Computed values

| Crystal | Symmetry | System | Theory | Remark | Result |
|---|---|---|---|---|---|
| Al(N(CH3)2)2Cl* on RhAl(110) with mixed Al/Rh termination | - | - | detailed balance with unit sticking on r2SCAN+rVV10//rev-vdW-DF2 | the same calculation in rev-vdW-DF2 missed its lab check on binding energies | common logarithm of the desorption rate coefficient k_des in s⁻¹ at 200 °C -10.8; common logarithm of the desorption rate coefficient k_des in s⁻¹ at 300 °C -5.5; common logarithm of the desorption rate coefficient k_des in s⁻¹ at 400 °C -1.9 |
| amorphous InGaZnO4 quenched at 3 K/ps | - | In atom (bonded to 6 O; 3.81 Å from the defect) at an O vacancy holding two H (charge 0; as two H on metals; the missing O was bonded to 1 In, 1 Ga and 2 Zn; nearest metals Ga at 1.9 Å, Zn at 2.2 Å, In at 2.4 Å, Zn at 2.5 Å and Ga at 3.5 Å) | HSE06 on r2SCAN geometries | such values missed their lab check, which had only other elements; a learned potential made the glass | C_Q (e²qQ/h) of ¹¹⁵In -152 MHz |
| free-standing (100) slab of tetragonal (P42/nmc) ZrO2 with 8 cation layers | - | indexed with a = 3.6 Å, b = 3.6 Å, c = 5.2 Å, coverage of 1 H2O per 37 Å² on each surface | r2SCAN on r2SCAN+rVV10 geometries | the same calculation in r2SCAN+rVV10 missed its lab check; it may have no barrier to the lower form; rough, as the bare film leaves this phase; only metastable | integral adsorption energy per H2O, starting from the uncovered film (negative for exothermic uptake) -1.304 eV |
| single Ni adatom on a 1-ML pseudomorphic Ni film on Cu(111) | - | - | transition-state theory on RPBE with PBEsol's prefactor | not checked against measurements; the added element's arrangement is assumed | adatom hop rate per path along the easy diffusion direction at 25 °C 7e+10 s⁻¹; adatom hop rate per path along the easy diffusion direction at 100 °C 1.5e+11 s⁻¹ |
| amorphous Al2O3 film on amorphous InGa3Zn2O8 | - | model's 5 In atoms bonded to six O in the amorphous InGa3Zn2O8 in a stack | PBEsol on HSE06 geometries | atoms' shifts narrowly missed their lab check; one small model of the interface | site-averaged In 3d XPS binding energy shift from the mean peak position inside the amorphous InGa3Zn2O8 (initial-state approximation) -0.06 eV; minimum initial-state ΔBE(In 3d) vs. mean line in the a-InGa3Zn2O8 interior -0.36 eV; upper end of the range of initial-state In 3d binding-energy shifts from the average line inside the a-InGa3Zn2O8 0.32 eV |
| Rb–Cs pair (neutral atoms, isolated) | - | lowest-energy electronic solution found, vs. two non-interacting atoms | scalar-relativistic Hartree-Fock | not checked against measurements | energy relative to the separated atoms at R = 0.35 Å 8007.6 eV; energy relative to the separated atoms at R = 0.4 Å 5496.3 eV; energy relative to the separated atoms at R = 0.45 Å 3920.9 eV; energy relative to the separated atoms at R = 0.5 Å 2907.3 eV; energy relative to the separated atoms at R = 0.6 Å 1704.5 eV; energy relative to the separated atoms at R = 0.7 Å 1024.4 eV |
| reaction 3/2 Ru(s) + O3(g) → 3/2 RuO2(s) | - | - | rev-vdW-DF2 | not checked against measurements | electronic energy change of the reaction, ΔE -6.59 eV; free energy of reaction, ΔGr, at 200 °C and a partial pressure of 1 bar for each gas -5.51 eV; free energy of reaction, ΔGr, at 300 °C and a partial pressure of 1 bar for each gas -5.30 eV; free energy of reaction, ΔGr, at 400 °C and a partial pressure of 1 bar for each gas -5.09 eV |
| diamond-structure Ge (Fd-3m) in which Sb replaces 0.463% of the atoms (N_Sb = 2.0×10²⁰ cm⁻³) | - | neutral dopants in a periodic supercell, undoped r2SCAN lattice parameters, without SOC, CBM taken at L | r2SCAN | not checked against measurements | Fermi velocity relative to that of the undoped band, corrected for supercell zone folding 1; unfolded spectral weight at the Fermi wave vector kF 99 %; Sb character of the band at the Fermi surface 1.0 %; replaced-atom character of the undoped band at the Fermi surface 0.5 % |
| a free-standing (100) film of 6 cation layers cut from β (C2/m) Ga2O3 | - | indexed on a 12.2 × 3.0 × 5.8 Å cell, 2×1 cell, with 2 × (O replaced by 2 F) on each face per 35 Å² cell | r2SCAN+rVV10 | not checked against measurements | effective coordination number (ECoN) of cation layer 1, counted from the surface (average of the two surfaces) 4.6; effective coordination number (ECoN) of cation layer 2, counted from the surface (average of the two surfaces) 4.9; effective coordination number (ECoN) of cation layer 3, counted from the surface (average of the two surfaces) 4.9 |
| wurtzite GaN | P63mc | P on N's site next to P on N's site, charge +2 | r2SCAN | - | q_Bader(N) for one atom 3.7 Å from the defect center -1.60 e; average partial charge from Bader analysis of 2 nitrogen atoms 4.7 Å away from the defect center -1.58 e |
| gas-phase dissociative ionization e⁻ + GeMe2I2 → GeMe2I⁺ + I + 2 e⁻ | - | - | B2GP-PLYP-D3(BJ)//ωB97X-D3(BJ) | not checked against measurements | thermodynamic energy threshold E_thr at 0 K 9.67 eV |
| coincidence interface of tetragonal MoSi2(110) with N-terminated WC-type TaN(0001) | - | periodic interface cell with 4:9 surface cells, 0.1° between the lattices, TaN strain 2.8% × 2.5% | r2SCAN | this method missed its lab check; an idealized interface; its electronic or magnetic state is unsure; the parted face is only metastable | adhesion energy 2.63 J/m² |
| amorphous-phase GeS2 | - | reaction Ge-S + H2O → Ge-OH + H-S of one molecule with one Ge-S bond, at a typical Ge–S–Ge linkage of 109°, breaking bond 2.23 Å, target Ge bonded to 4 S, leaving S to 2 Ge | rev-vdW-DF2 on r2SCAN+rVV10 geometries | barely checked against measurements; a learned potential made the glass; other bonds change too; probably about 0.2 eV too low, to judge by coupled cluster on molecules; includes the molecule's move from another atom, where it may react more easily | reaction barrier measured from the molecule's most stable state beside the bond 0.96 eV |
| bare TiN(100) | - | SiH3(NSi2H6) adsorbed, 1.16 nm² cell | r2SCAN+rVV10 | - | adsorption-induced dipole moment per cell, positive if its positive end points away from the surface -0.19 e Å; change in work function upon adsorption 0.26 eV; zero-point vibrational energy correction to E_ads 0.07 eV; entropy change on adsorption (harmonic approximation, 250 °C, 1 bar) -240 J/(mol K) |
| KNb4O6 | P4/mmm | r2SCAN structure | PBEsol + Boltzmann transport with a constant mean free path | the same calculation in r2SCAN missed its lab check | Hall carrier density at 295 K from the absolute value of the average Hall coefficient 3.67 ×10²² cm⁻³; μH/λ at 295 K (mean free path λ in nm) 0.941 cm²/Vs |
| electron-impact ion-pair formation from gas-phase CF3SO3H producing SO2(OH)⁻ and CF3⁺ | - | parent molecule: trifluoromethanesulfonic acid | ωB97M-V//ωB97X-D3(BJ) | not checked against measurements | thermodynamic energy threshold E_thr at 0 K 8.56 eV |